DFT results

monoclinic RbKAuSb in P2₁/m, monoclinic, neutral gold-on-potassium antisite, 32-atom cell, from the pure elements by PBEsol → formation energy 0.90 eV
La4Zn3Bi8 in Fmm2, neutral O interstitial, 30-atom cell, from the pure elements by r²SCAN → formation energy -2.71 eV
Co2Ni3Cu in P-3m1, neutral Ni vacancy, 36-atom cell, from the pure elements by MACE-MPA-0 (machine-learned potential) → formation energy 1.52 eV
tetragonal LiAlSe₂ in I4̄2d, tetragonal, neutral selenium vacancy defect, 32-atom cell, from the pure elements by rSCAN (remark: doubtful: it includes the strain energy of another functional's geometry) → formation energy 3.66 eV
tetragonal CaLa₅S₈ in I4̄, tetragonal, neutral native sulfur interstitial, 28-atom cell, from the pure elements by HSE06 (remark: doubtful: it includes the strain energy of another functional's geometry) → formation energy 0.12 eV
tetragonal Ti₂ZnSb₃ in P4̄m2, tetragonal, neutral antimony vacancy defect (5-fold site), 24-atom cell, from the pure elements by HSE06 (remark: doubtful: it includes the strain energy of another functional's geometry) → formation energy 2.58 eV
tetragonal Cs₂RuCl₂Br₄ in I4/mmm, tetragonal, neutral chlorine-on-bromine antisite, 36-atom cell, from the pure elements by r²SCAN → formation energy -0.31 eV
Ba2SrZn in P4/mmm, neutral Zn interstitial, 32-atom cell, from the pure elements by PBEsol → formation energy 0.03 eV
LaPdAl11 in P-1, neutral O interstitial, 26-atom cell, from the pure elements by HSE06 (remark: doubtful: it includes the strain energy of another functional's geometry) → formation energy -3.85 eV
Zn2In3AlO8 in R-3m, neutral O interstitial, 28-atom cell, from the pure elements by r2SCAN+D4 → formation energy 1.65 eV
monoclinic MgCd₅Hg₂Te₈ in Pm, monoclinic, neutral tellurium vacancy defect (site 1 of 8), 32-atom cell, from the pure elements by r2SCAN+SOC (remark: doubtful: it includes the strain energy of another functional's geometry) → formation energy 0.55 eV
monoclinic FeMn₂S₄ in Cm, monoclinic, neutral iron-on-manganese antisite (4-fold site), 28-atom cell, from the pure elements by PET-OMat-S (machine-learned potential) (remark: doubtful) → formation energy 0.46 eV
monoclinic Al₂SnWO₈ in Cm, monoclinic, neutral aluminum vacancy defect (site 2 of 2), 36-atom cell, from the pure elements by PBEsol → formation energy 12.29 eV
orthorhombic ZrAu₃ in Pmmn, orthorhombic, neutral native gold interstitial, 32-atom cell, Zr-rich by r2SCAN+D3(BJ)-ATM (remark: doubtful: it includes the strain energy of another functional's geometry) → formation energy 4.43 eV
IrPd3Ni4Si8 in Cm, neutral Pd interstitial, 32-atom cell, from the pure elements by optPBE-vdW (remark: doubtful: it includes the strain energy of another functional's geometry) → formation energy 1.01 eV
tetragonal PtAu₂ in I4/mmm, tetragonal, neutral native gold interstitial, 27-atom cell, Pt-rich by revTPSS (remark: doubtful: it includes the strain energy of another functional's geometry) → formation energy 5.91 eV
YPd2Zn4 in P42/mnm, neutral Zn vacancy, 28-atom cell, from the pure elements by SOGGA (remark: doubtful: it includes the strain energy of another functional's geometry) → formation energy 1.56 eV
tetragonal Sc₃RuAl₂ in P4/mmm, tetragonal, neutral scandium-on-aluminum antisite, 24-atom cell, from the pure elements by PET-OMat-S (machine-learned potential) → formation energy 1.46 eV
rhombohedral BaPbF₆ in R3̄m, rhombohedral, neutral fluorine vacancy defect, 24-atom cell, from the pure elements by PBEsol → formation energy 2.82 eV
triclinic Hf₂Nb₂C₃ in P1̄, triclinic, neutral carbon vacancy defect (next to 3 Hf and 3 Nb), 35-atom cell, from the pure elements by r2SCAN+SOC (remark: doubtful: it includes the strain energy of another functional's geometry) → formation energy 2.74 eV
MgZn5S4Se2 in Cm, neutral Cu interstitial, 24-atom cell, from the pure elements by r²SCAN → formation energy 3.04 eV
In5GaAs2Sb4 in Pm, neutral In vacancy (site 2 of 5), 24-atom cell, from the pure elements by HSE06 (remark: doubtful: it includes the strain energy of another functional's geometry) → formation energy 0.55 eV
rhombohedral Zr₂V₃Al in R3̄m, rhombohedral, neutral aluminum vacancy defect, 24-atom cell, from the pure elements by PBEsol+SOC → formation energy 3.73 eV
MgAg6Al in P-6m2, neutral Ag vacancy (site 2 of 2), 24-atom cell, from the pure elements by r2SCAN+rVV10 (remark: doubtful: it includes the strain energy of another functional's geometry) → formation energy 0.97 eV
trigonal RuNiCu₈Al₂ in P3m1, trigonal, neutral ruthenium-on-copper antisite (site 8 of 8), 36-atom cell, from the pure elements by r2SCAN+SOC → formation energy -0.02 eV
cubic TiRuNiAl in F4̄3m, cubic, neutral aluminum-on-ruthenium antisite, 32-atom cell, from the pure elements by BLYP (remark: doubtful: it includes the strain energy of another functional's geometry) → formation energy 1.58 eV
cubic MgRhPdGa in F4̄3m, cubic, neutral gallium-on-palladium antisite, 32-atom cell, from the pure elements by MACE-MPA-0 (machine-learned potential) → formation energy 1.58 eV
tetragonal Ge₄SiC in I4̄m2, tetragonal, neutral native silicon interstitial, 30-atom cell, from the pure elements by r²SCAN → formation energy -0.10 eV
Sr2Au2Al in Fdd2, neutral Al-on-Au antisite, 30-atom cell, from the pure elements by BLYP (remark: doubtful: it includes the strain energy of another functional's geometry) → formation energy 1.15 eV
In7N6As in P1, neutral In vacancy (site 5 of 7), 28-atom cell, from the pure elements by r2SCAN+D4 → formation energy 3.20 eV
tetragonal La₅GaAl₂ in I4/mcm, tetragonal, neutral gallium vacancy defect, 32-atom cell, from the pure elements by vdW-DF2 (remark: doubtful: it includes the strain energy of another functional's geometry) → formation energy 1.55 eV
rhombohedral In₇PAs₄Sb₂ in R3m, rhombohedral, neutral indium vacancy defect (site 7 of 7), 42-atom cell, from the pure elements by r2SCAN+D3(BJ) (remark: doubtful: it includes the strain energy of another functional's geometry) → formation energy 4.36 eV